Simulation summary

DFT (r2SCAN) predicts that K$_3$CoF$_6$ in P2$_1$/c (species: F2, start: crystal) has an energy cost of F$_2$ loss of 5.55 eV per molecule and a weight fraction released as F$_2$ in the first step of 6.5 %.
DFT (r2SCAN) predicts that RbAgF$_6$ in R-3 has an energy cost of F$_2$ loss of 0.61 eV per molecule and a weight fraction released as F$_2$ in the first step of 12.4 %.
r2SCAN+rVV10 gives ReF$_7$ in P-1 (species: F2) an energy cost of F$_2$ loss of 3.29 eV per molecule and a weight fraction released as F$_2$ in the first step of 6.0 %.
r2SCAN+U predicts that CsKVF$_7$ in Pmmn (remark: the crystal is unstable) has an energy cost of F$_2$ loss of 2.12 eV per molecule.
r2SCAN+rVV10 predicts that BePdF$_6$ in P-1 (species: F2, start: crystal) (remark: the crystal is unstable) has an energy cost of F$_2$ loss of 1.31 eV per molecule.
DFT (r2SCAN) gives PbGeF$_6$ in R-3m an energy cost of F$_2$ loss of 6.90 eV per molecule and a weight fraction released as F$_2$ in the first step of 19.3 %.